Simulation summary

| Crystal | Space group | Method | Result |
|---|---|---|---|
| Cu2 Na1 O2 | C2/m | LDA+U | spin-spiral twist rate from the generalised Bloch theorem 272 ° per nm |
| Au3 Mo1 P2 | Cm | r²SCAN+rVV10 | crystallographic density D$_x$ 12.89 g/cm^3; decomposition energy (negative if stable) 52 meV per atom; crystal binding energy relative to isolated atoms 4.33 eV atom⁻¹; density of states at the Fermi energy 0.26 per eV per atom |
| C3 I2 Sr3 | Cmcm | diffusion Monte Carlo on cohesion (with LDA's fixed nodes, against r²SCAN+rVV10) | DMC correction to the cohesive energy -0.14 eV atom⁻¹ |
| Fe2 Ga1 La5 | I4/mcm | r2SCAN meta-GGA | largest atomic magnetic moment 2.53 μB; magnetization 0.00 T; abs((N_↑ − N_↓)/(N_↑ + N_↓)) at E$_F$ 0.00 %; energy of the lowest non-ferromagnetic order relative to the ferromagnetic state -81 meV per magnetic atom |